Calculated properties

According to r2SCAN meta-GGA, the (10-10) surface of Ti3Pd3Ge2Si (P-62m) (22.6 Å film) has an average nearest-neighbor distance of 2.537 Å, a vertical distance between the film's topmost and bottommost nuclei of 21.22 Å and a separation of the closest pair of atoms of 2.407 Å.
At the r2SCAN meta-GGA level, a (010)-oriented monoclinic thallium indium fluoride TlInF3 surface (C2/m) (slab thickness = 4.4 Å) shows an average nearest-neighbor distance of 2.163 Å, a vertical distance between the film's topmost and bottommost nuclei of 4.671 Å and a separation of the closest pair of atoms of 2.050 Å.
At the r2SCAN meta-GGA level, the (11-20) surface of Mg2HgZnTe4 (P3m1) (11.2 Å film) shows an average nearest-neighbor distance of 2.714 Å, a vertical distance between the film's topmost and bottommost nuclei of 9.779 Å and a separation of the closest pair of atoms of 2.568 Å.
At the DFT (PBEsol) level, a (100) film of Pd4Au4Ag (about 8 Å thick (on the ordered crystal's own axes), with Li for the outermost Au) shows an average nearest-neighbor distance of 2.629 Å, a thickness excluding van der Waals radii of 6.829 Å and a substituent–host nearest-neighbor distance in the film of 2.527 Å.
According to HSE06 hybrid DFT, a (100)-oriented tetragonal potassium cadmium tin sulfide K2CdSnS4 surface (I-42m) (slab thickness = 15.4 Å) has an average nearest-neighbor distance of 2.648 Å, a vertical distance between the film's topmost and bottommost nuclei of 14.40 Å and a separation of the closest pair of atoms of 2.399 Å.
According to r2SCAN meta-GGA, the (100) surface of TaSn2 (Fddd) (7.0 Å film) has an average nearest-neighbor distance of 2.797 Å, a vertical distance between the film's topmost and bottommost nuclei of 5.856 Å and a separation of the closest pair of atoms of 2.663 Å.
According to r2SCAN meta-GGA, a (100)-oriented orthorhombic yttrium nickel germanide YNiGe2 surface (Cmcm) (slab thickness = 8.1 Å) has an average nearest-neighbor distance of 2.472 Å, a vertical distance between the film's topmost and bottommost nuclei of 6.608 Å and a separation of the closest pair of atoms of 2.290 Å.
At the r2SCAN meta-GGA level, a (101)-oriented tetragonal calcium cobalt antimonide CaCoSb2 surface (P4/nmm) (slab thickness = 7.8 Å) shows an average nearest-neighbor distance of 2.742 Å, a vertical distance between the film's topmost and bottommost nuclei of 6.717 Å and a separation of the closest pair of atoms of 2.475 Å.
According to r2SCAN meta-GGA, the (10-11) surface of KRuO3 (R-3m) (4.5 Å film) has an average nearest-neighbor distance of 2.022 Å, a vertical distance between the film's topmost and bottommost nuclei of 4.008 Å and a separation of the closest pair of atoms of 1.747 Å.
At the r2SCAN meta-GGA level, a (100)-oriented monoclinic Pt-Pd-Ag compound PtPd6Ag2 surface (C2/m) (slab thickness = 8.3 Å) shows an average nearest-neighbor distance of 2.713 Å, a vertical distance between the film's topmost and bottommost nuclei of 7.100 Å and a separation of the closest pair of atoms of 2.662 Å.
According to r2SCAN meta-GGA, a (110)-oriented tetragonal Mg-Ir-Au compound Mg3IrAu2 surface (P4/mmm) (slab thickness = 11.0 Å) has an average nearest-neighbor distance of 2.724 Å, a vertical distance between the film's topmost and bottommost nuclei of 9.080 Å and a separation of the closest pair of atoms of 2.601 Å.
At the r2SCAN meta-GGA level, a (010)-oriented monoclinic ordered In0.6Al0.4P surface (C2/m) (slab thickness = 5.6 Å) shows an average nearest-neighbor distance of 2.454 Å, a vertical distance between the film's topmost and bottommost nuclei of 4.473 Å and a separation of the closest pair of atoms of 2.221 Å.
According to r2SCAN meta-GGA, a (0001)-oriented rhombohedral Ag-Cu-Al compound Ag2CuAl2 surface (R-3m) (slab thickness = 10.7 Å) has an average nearest-neighbor distance of 2.653 Å, a vertical distance between the film's topmost and bottommost nuclei of 8.397 Å and a separation of the closest pair of atoms of 2.570 Å.
According to HSE06 hybrid DFT, a (10-10)-oriented hexagonal Al3PAs2 surface (P63mc) (slab thickness = 3.4 Å) has an average nearest-neighbor distance of 2.343 Å, a vertical distance between the film's topmost and bottommost nuclei of 2.050 Å and a separation of the closest pair of atoms of 2.289 Å.
At the r2SCAN meta-GGA level, a (100)-oriented tetragonal lanthanum vanadium nickel phosphide LaVNiP2 surface (I-4m2) (slab thickness = 7.6 Å) shows an average nearest-neighbor distance of 2.414 Å, a vertical distance between the film's topmost and bottommost nuclei of 8.513 Å and a separation of the closest pair of atoms of 2.181 Å.
According to r2SCAN meta-GGA, a (11-20)-oriented hexagonal barium palladium germanide BaPd2Ge surface (P63/mmc) (slab thickness = 4.4 Å) has an average nearest-neighbor distance of 2.661 Å, a vertical distance between the film's topmost and bottommost nuclei of 2.340 Å and a separation of the closest pair of atoms of 2.432 Å.
According to r2SCAN meta-GGA, a (110)-oriented orthorhombic Fe-Ni compound Fe3Ni4 surface (Immm) (slab thickness = 10.1 Å) has an average nearest-neighbor distance of 2.428 Å, a vertical distance between the film's topmost and bottommost nuclei of 8.238 Å and a separation of the closest pair of atoms of 2.392 Å.
According to r2SCAN meta-GGA, a (10-10)-oriented hexagonal Ca-Pd-In-Sn compound Ca3PdIn3Sn2 surface (P-62m) (slab thickness = 19.6 Å) has an average nearest-neighbor distance of 2.968 Å, a vertical distance between the film's topmost and bottommost nuclei of 18.29 Å and a separation of the closest pair of atoms of 2.844 Å.
According to r2SCAN meta-GGA, a (010)-oriented orthorhombic niobium vanadium molybdenum boride NbVMo2B4 surface (Amm2) (slab thickness = 7.9 Å) has an average nearest-neighbor distance of 2.025 Å, a vertical distance between the film's topmost and bottommost nuclei of 6.366 Å and a separation of the closest pair of atoms of 1.725 Å.
At the r2SCAN meta-GGA level, a (100)-oriented tetragonal W-Ir-Rh compound W2IrRh surface (I4/mmm) (slab thickness = 9.7 Å) shows an average nearest-neighbor distance of 2.669 Å, a vertical distance between the film's topmost and bottommost nuclei of 7.691 Å and a separation of the closest pair of atoms of 2.635 Å.
According to r2SCAN meta-GGA, the (11-20) surface of SrHfP2 (R3m) (9.6 Å film) has an average nearest-neighbor distance of 2.657 Å, a vertical distance between the film's topmost and bottommost nuclei of 8.456 Å and a separation of the closest pair of atoms of 2.467 Å.
At the r2SCAN meta-GGA level, a (10-10)-oriented hexagonal lanthanum palladium gallium germanide La3PdGa3Ge2 surface (P-62m) (slab thickness = 18.8 Å) shows an average nearest-neighbor distance of 2.792 Å, a vertical distance between the film's topmost and bottommost nuclei of 17.68 Å and a separation of the closest pair of atoms of 2.595 Å.
At the DFT (PBEsol) level, a (001)-oriented monoclinic Rh-Ni-Cu compound RhNi5Cu6 surface (P2/m) (slab thickness = 18.4 Å) shows an average nearest-neighbor distance of 2.451 Å, a vertical distance between the film's topmost and bottommost nuclei of 16.44 Å and a separation of the closest pair of atoms of 2.409 Å.
At the r2SCAN meta-GGA level, a (11-20)-oriented trigonal AlIn3N3P surface (P3m1) (slab thickness = 3.5 Å) shows an average nearest-neighbor distance of 2.004 Å, a vertical distance between the film's topmost and bottommost nuclei of 3.294 Å and a separation of the closest pair of atoms of 1.787 Å.
According to r2SCAN meta-GGA, the (010) surface of CrPt5 (Cmmm) (11.7 Å film) has an average nearest-neighbor distance of 2.696 Å, a vertical distance between the film's topmost and bottommost nuclei of 9.621 Å and a separation of the closest pair of atoms of 2.660 Å.
According to r2SCAN meta-GGA, a (001)-oriented orthorhombic lanthanum iridium germanide LaIrGe2 surface (Cmcm) (slab thickness = 8.7 Å) has an average nearest-neighbor distance of 2.638 Å, a vertical distance between the film's topmost and bottommost nuclei of 6.755 Å and a separation of the closest pair of atoms of 2.419 Å.
At the r2SCAN meta-GGA level, the (110) surface of WRhPt (I4mm) (5.8 Å film) shows an average nearest-neighbor distance of 2.615 Å, a vertical distance between the film's topmost and bottommost nuclei of 3.946 Å and a separation of the closest pair of atoms of 2.560 Å.
According to r2SCAN meta-GGA, a (11-20)-oriented hexagonal Rh-Sn compound Rh2Sn3 surface (P63/mmc) (slab thickness = 4.2 Å) has an average nearest-neighbor distance of 2.600 Å, a vertical distance between the film's topmost and bottommost nuclei of 2.384 Å and a separation of the closest pair of atoms of 2.598 Å.
At the r2SCAN meta-GGA level, the (001) surface of TiCu4 (Pnma) (12.8 Å film) shows an average nearest-neighbor distance of 2.504 Å, a vertical distance between the film's topmost and bottommost nuclei of 11.47 Å and a separation of the closest pair of atoms of 2.446 Å.
At the r2SCAN meta-GGA level, a (110)-oriented tetragonal Pt-Ni-Al compound Pt2Ni3Al5 surface (P4/mmm) (slab thickness = 8.3 Å) shows an average nearest-neighbor distance of 2.470 Å, a vertical distance between the film's topmost and bottommost nuclei of 6.434 Å and a separation of the closest pair of atoms of 2.361 Å.
At the r2SCAN meta-GGA level, a (110)-oriented tetragonal Hf-Au compound Hf2Au3 surface (I4/mmm) (slab thickness = 7.3 Å) shows an average nearest-neighbor distance of 2.812 Å, a vertical distance between the film's topmost and bottommost nuclei of 5.156 Å and a separation of the closest pair of atoms of 2.785 Å.
At the DFT (PBEsol) level, a (0001)-oriented slab of Ni-Ag-In compound Ni2AgIn2 (ca. 10 Å thick, in the ordered crystal's own setting, outermost In sites occupied by Bi) shows an average nearest-neighbor distance of 2.569 Å, a thickness excluding van der Waals radii of 8.991 Å and a substituent–host nearest-neighbor distance in the film of 2.609 Å.